Calculated properties

According to hybrid DFT (HSE06), Ca on the Al site in alpha-Al2O3 (charge +1, spin 1, about C1 symmetry, nucleus: Al with 6 O at 1.85 to 1.97 Å, 1.87 Å from the atom with the most spin) (remark: the isotropic part lacks core polarization) has a smallest-magnitude principal component of A(²⁷Al) of -5.22 MHz, a principal ²⁷Al hyperfine coupling of second-largest magnitude of -6.13 MHz and a largest-magnitude principal component of A(²⁷Al) of -6.50 MHz.
According to hybrid DFT (HSE06), Zn on Al's site next to Zr on Al's site in wurtzite AlN (P63mc) (charge +1, spin 1/2, about Cs symmetry, nucleus: Al with 4 N at 1.87 to 1.90 Å, 1.9 Å from the atom with the most spin) (remark: the isotropic part lacks core polarization) has a smallest-magnitude principal component of A(²⁷Al) of -22.3 MHz, a principal ²⁷Al hyperfine coupling of second-largest magnitude of -25.1 MHz and a largest-magnitude principal component of A(²⁷Al) of -25.8 MHz.